Calculated properties

Q: What does HSE give for Cu at the Al position (CuAl) in luzonite Ga₃AlAs₄ (P4̄3m) (alloy with ordered site occupancies) (remark: this method missed its lab check)?
A: The most positive stable charge state is 0.00 e and the lowest thermodynamically stable charge state is -2 e.

Task: estimate the HSE result for an Al interstitial defect (Alᵢ) in Zn₄SeS₃ (P4̄3m) (alloy with ordered site occupancies) (remark: a lower state may be missing; a further charge may be stable; this method missed its lab check).
Answer: most positive stable charge state 3 e and lowest thermodynamically stable charge state -1 e

Q: What does DD-RSH-CAM give for Ti at the Zn position (TiZn) in MgZn₇Se₈ (F4̄3m) (ordered compound, not a random alloy, Wyckoff site 4b, 4 × Se at d_avg = 2.47 Å) (remark: a further charge may be stable; this method missed its lab check)?
A: The most positive stable charge state is 2 e and the lowest thermodynamically stable charge state is 0.00 e.

Task: estimate the r2SCAN+rVV10 with HSE06 band edges result for a W interstitial defect (Wᵢ) in Al₂SbAs (P4̄m2) (alloy with ordered site occupancies) (remark: a lower state may be missing; a further charge may be stable; a charge may not be stable).
Answer: most positive stable charge state 2 e

Q: What does HSE give for Ge at the Sb position (GeSb) in Al₈SbAs₇ (F4̄3m) (alloy with ordered site occupancies) (remark: not checked against measurements)?
A: The most positive stable charge state is 0.00 e and the lowest thermodynamically stable charge state is -1 e.

Task: estimate the HSE result for I at the Se position (ISe) in paraguanajuatite (bismuth selenide) (Wyckoff 6c, CN = 3 (Bi), d_avg = 2.85 Å) (remark: a further charge may be stable; this method missed its lab check).
Answer: most positive stable charge state 1 e and lowest thermodynamically stable charge state 0.00 e

Task: estimate the HSE result for Be at the Al position (BeAl) in GaAlSb₂ (P4̄m2) (alloy with ordered site occupancies) (remark: not checked against measurements).
Answer: most positive stable charge state 0.00 e and lowest thermodynamically stable charge state -1 e

Task: estimate the r2SCAN with HSE06 band edges result for Au on Y's site in YAl3N4 (Cm) (an ordered alloy) (remark: the carriers may be the host's own; a charge may not be stable).
Answer: most positive stable charge state 2 e

Q: What does HSE give for Ti at the Hf position (TiHf) in 1T-hafnium disulfide (remark: this method missed its lab check)?
A: The most positive stable charge state is 0.00 e and the lowest thermodynamically stable charge state is -1 e.

Q: What does r2SCAN with HSE06 band edges give for a N interstitial defect (Nᵢ) in InAl₃As₄ (P4̄3m) (alloy with ordered site occupancies) (remark: a lower state may be missing)?
A: The most positive stable charge state is 1 e and the lowest thermodynamically stable charge state is -3 e.

Task: estimate the HSE result for Re on In's site in In3AlAs4 (P-43m) (an ordered alloy) (remark: a charge may not be stable).
Answer: most positive stable charge state 2 e

Q: What does r2SCAN+rVV10 with HSE06 band edges give for Sn at the S position (SnS) in Ge₄Se₃S (P1̄) (alloy with ordered site occupancies) (remark: a further charge may be stable; a charge may not be stable)?
A: The most positive stable charge state is 4 e.

Task: estimate the DD-RSH-CAM result for Nb on Ba's site in rhombohedral BaTiO3 (R3m) (remark: a further charge may be stable).
Answer: most positive stable charge state 3 e and lowest thermodynamically stable charge state 0.00 e

Q: What does r2SCAN with HSE06 band edges give for Br on O's site in B-Nb2O5 (C2/c) (on the 4e site with 2 Nb neighbours at a mean 1.93 Å) (remark: a further charge may be stable; this method missed its lab check)?
A: The most positive stable charge state is 7 e and the lowest thermodynamically stable charge state is 0.00 e.

Task: estimate the DD-RSH-CAM result for Li at the As position (LiAs) in alpha-arsenic triselenide (4e position, CN = 3 (Se), average neighbour distance 2.42 Å).
Answer: most positive stable charge state 2 e and lowest thermodynamically stable charge state -2 e

Task: estimate the DD-RSH-CAM result for Re at the W position (ReW) in WO₃ (tungsten trioxide) (P2₁/c) (remark: a lower state may be missing; a further charge may be stable).
Answer: most positive stable charge state 1 e and lowest thermodynamically stable charge state -1 e